AgMg2GaTe4 [Pmn2_1]
functional: r²SCAN
remark: no self-trapped carrier was found
STH binding energy: 0.00 eV

Y8P3S4 [C2/m]
functional: r²SCAN
crystal density: 4.49 g cm⁻³
energy above the convex hull of competing phases: 16 meV atom⁻¹
E_coh per atom: 5.67 eV/atom
D(EF): 0.36 per eV per atom

UNi4Cu [F-43m]
functional: r²SCAN
total magnetic moment per atom: 0.14 μ_B/atom

Ag2CdSnSeS3 [Pc]
functional: HSE
calculated direct gap Eg^dir: 1.41 eV
calculated Eg^SOC: 1.39 eV

InGeTe3 [R-3]
functional: G0W0@r2SCAN
calculated G0W0 band gap: 1.23 eV

AcHf2N3 [P6_3/mmc]
functional: r²SCAN
volume per atom: 14.1 Å^3/atom

MgHg3S4 [I-42m], (001) surface
functional: r2SCAN+rVV10
E_vac − E_VBM: 6.06 eV

Al2Sn2O7 [C2/c]
functional: HSE
E_form: -2.22 eV/atom